Calculated properties

Calculations on MoF5 (C2/c) with r²SCAN+U+rVV10 yield an electron mass (along c) of 2.3 m_e. With r²SCAN, we obtain for La₃Rh₄In₂ (C2/m) (remark: elastically unstable) an elastic constant (C46) of -4.9 GPa. With r²SCAN+U, we obtain for FeGa₂VO₆ (C2/c) a field gradient Vzz (V) of 1.64 ×10²¹ V/m², a field gradient's asymmetry (V) of 0.56, a quadrupole coupling size (V) of 2.06 MHz and a highest NQR line (V) of 0.426 MHz. Calculations on Sr₂Rh₂Cu₁₅ (R-3m) with r²SCAN yield a states at the Fermi level per eV per atom of its element (Sr 4d) of 0.42, a states at the Fermi level per eV per atom of its element (Rh 4d) of 1.44 and a states at the Fermi level per eV per atom of its element (Cu 3d) of 0.12. With r²SCAN+U, we obtain for BaMn₂(PO₄)₂ (I4₁/acd) an electron effective mass of 0.74 m_e. Calculations on LaZnGa₂ (Cmcm) with r²SCAN yield a colour CIELAB (L*) of 83, a colour CIELAB (a*) of -2, a colour CIELAB (b*) of 3 and a colour CIELAB (C*) of 4. Calculations on SrAg₃Mn₄O₁₂ (Im-3) with r²SCAN+U yield a colour CIELAB (L*) of 59, a colour CIELAB (a*) of -6, a colour CIELAB (b*) of 0.00 and a colour CIELAB (C*) of 6. Calculations on C8H14CoO12 (P-1) with r²SCAN+U+rVV10 yield a site moments (Co) of 2.63 μB. Calculations on Rb₂MgIBr₃ (Immm) with r²SCAN+rVV10 yield an energy above hull of 66 meV/atom, a cohesive energy of 3.08 eV/atom, a density of 3.64 g/cm³ and a formation energy with spin-orbit coupling of -1.736 eV/atom. With r²SCAN+rVV10, we obtain for KNpSnBr6 (P-31c) a formation energy of -1.54 eV/atom. With r²SCAN+rVV10, we obtain for RbLiNpS₃ (Cmcm) an electron effective mass of 10.00 m_e. With r²SCAN, we obtain for DyReB₄ (Pbam) an interband ε2 (3 eV) of 13 and an interband ε2 (5 eV) of 11. Calculations on BaSrIn₂Sn₂ (P6₃/mmc) with r²SCAN yield a nearest neighbours (In–Sn) of 2.95 Å, a nearest neighbours (Sr–In) of 3.29 Å and a nearest neighbours (Ba–Sn) of 3.59 Å. Calculations on Pd12Ga3Sn (P4/mmm) with r²SCAN yield a resistivity times mean free path along worst axis of 16.9 ×10⁻¹⁶ Ω m². Calculations on CuHgPaTe₃ (P2₁/m) with r²SCAN+rVV10 yield a band centre from the valence band top (filled shells, Pa 5f) of -1.35 eV, an electrons per atom (filled shells, Te 5s) of 1.7, a band centre from the valence band top (filled shells, Te 5s) of -10.96 eV, an electrons per atom (filled shells, Te 5p) of 4.3 and a band centre from the valence band top (filled shells, Te 5p) of -2.59 eV. Calculations on BaMg₂Ag (Cmcm) with r²SCAN yield a resistivity times mean free path along worst axis of 41.3 ×10⁻¹⁶ Ω m².